Simulation summary

monoclinic HfO₂, Re_Hf, net magnetization 2 μB (q = +1), 3 μB (q = 0) by DD-r2SCAN (remark: a lower electronic state was found; the host also self-traps holes; such barriers missed their lab check, and real ones can be far lower) -> Marcus barrier for valence-band hole capture by the 0 charge state 0.43 eV
low quartz (SiO₂), Se_O, spin-polarized, total moment 1 μB at charge state -1 and 0 μB at charge state -2, not the lowest-energy structure but a metastable one at charge state -2 by hybrid DFT (HSE06) (remark: one charge is never the lowest (negative U); it has rearranged away from the named sites; other motions may carry the capture; one vibration describes it poorly; such barriers missed their lab check, and real ones can be far lower) -> Marcus barrier for valence-band hole capture by the -2 charge state 2.39 eV
4H-SiC, V_Si-V_Si associate, kk configuration on Si sites, total magnetic moment 2 μ_B for q = 0 and 3 μ_B for q = -1 by HISS (remark: the same atoms are lower as another defect; the spin is unsure; may be a broken-symmetry spin state; other motions may carry the capture; such barriers missed their lab check, and real ones can be far lower) -> Marcus-theory energy barrier to electron capture, initial charge 0 0.54 eV
beta-Si3N4 [P63/m], Sb on N's site, on the N site with 3 Si neighbours at a mean 1.74 Å, net spin 0 μB at charge +2 and 1 μB at charge +1, in a metastable form at charge +2 by DD-r2SCAN (remark: it has rearranged away from the named sites; one charge is never the lowest (negative U); such barriers missed their lab check, and real ones can be far lower) -> Marcus-theory energy barrier to electron capture, initial charge +2 2.09 eV, classical hole trapping barrier from configuration-coordinate potential energy curves, defect charge +1 before capture 0.27 eV, Marcus barrier for valence-band hole capture by the +1 charge state 0.23 eV
2H-AlN, Cᵢ, spin-polarized, total moment 0 μB at charge state +2 and 1 μB at charge state +1, not the lowest-energy structure but a metastable one at charge state +2 by HISS (remark: other motions may carry the capture; the carrier changes its orbital on the way; one vibration describes it poorly; such barriers missed their lab check, and real ones can be far lower) -> Marcus-theory energy barrier to electron capture, initial charge +2 0.97 eV
wurtzite GaN [P63mc], Mn on Ga's site next to a vacancy of Ga, net spin 2 μB at charge -1 and 3 μB at charge -2 by DFT (r2SCAN) (remark: the spin is unsure; may be a broken-symmetry spin state; other motions may carry the capture; the carrier moves to other atoms on the way, and a lower barrier may exist; such barriers missed their lab check, and real ones can be far lower) -> Marcus barrier for valence-band hole capture by the -2 charge state 0.50 eV
diamond cubic Si, Mg_Si, net magnetization 3 μB (q = +1), 2 μB (q = 0) by HISS (remark: the spin is unsure; such barriers missed their lab check, and real ones can be far lower) -> Marcus-theory energy barrier to electron capture, initial charge +1 1.13 eV, classical hole trapping barrier from configuration-coordinate potential energy curves, defect charge 0 before capture 0.05 eV, Marcus barrier for valence-band hole capture by the 0 charge state 0.04 eV
m-ZrO₂, In_Zr, net magnetization 1 μB (q = 0), 0 μB (q = -1) by hybrid DFT (HSE06) (remark: the same atoms are lower as another defect; from an extrapolated curve; such barriers missed their lab check, and real ones can be far lower) -> Marcus-theory energy barrier to electron capture, initial charge 0 2.08 eV
InGaZnO₄ [P2/m], P_O, with an ordered cation distribution, O site with local environment 2 Ga + 2 Zn, mean neighbour distance 2.03 Å, net spin moment 0 μB when the charge is +1 and 1 μB when it is 0, in a metastable geometry when it is +1 by hybrid DFT (HSE06) (remark: one charge is never the lowest (negative U); one vibration describes it poorly; from an extrapolated curve; such barriers missed their lab check, and real ones can be far lower) -> Marcus-theory energy barrier to electron capture, initial charge +1 0.18 eV
monoclinic Ga₂O₃, W_Ga, 6-coordinate Ga site, mean Ga–O bond length 2.00 Å, spin-only moments 1 μB (charge +2) and 2 μB (charge +1) by hybrid DFT (HSE06) (remark: the carrier changes its orbital on the way; such barriers missed their lab check, and real ones can be far lower) -> Marcus-theory energy barrier to electron capture, initial charge +2 0.01 eV
diamond-cubic Ge, Si_Ge-N_Ge associate, net magnetization 0 μB (q = +1), 1 μB (q = 0) by DFT (r2SCAN) (remark: other motions may carry the capture; the carrier moves to other atoms on the way, and a lower barrier may exist; one charge would lose its carrier to a band; the carrier changes its orbital on the way; from an extrapolated curve; such barriers missed their lab check, and real ones can be far lower) -> Marcus-theory energy barrier to electron capture, initial charge +1 0.12 eV
HfZrO4 [Pc], Ga on Hf's site, net spin 1 μB at charge -2 and 0 μB at charge -3 by DFT (r2SCAN) (remark: one charge is never the lowest (negative U); the same atoms are lower as another defect; from an extrapolated curve; such barriers missed their lab check, and real ones can be far lower) -> Marcus-theory energy barrier to electron capture, initial charge -2 0.27 eV
α-Al₂O₃ [R-3c], Rhᵢ, net magnetization 1 μB (q = 0), 0 μB (q = -1) by HISS (remark: one vibration describes it poorly; other motions may carry the capture; such barriers missed their lab check, and real ones can be far lower) -> Marcus-theory energy barrier to electron capture, initial charge 0 0.04 eV